Calculated properties

optB88-vdW run on B1 zirconium nitride, -0.75% uniaxial strain along [001] finished: DOS near EF (about ±0.2 eV) = 0.336 states/eV per atom, mean magnitude of the group velocity on the Fermi surface = 10.12 10⁵ m/s, E_strained − E_unstrained = 1.071 meV atom⁻¹, uniaxial stress (+ tensile, − compressive) = -3.884 GPa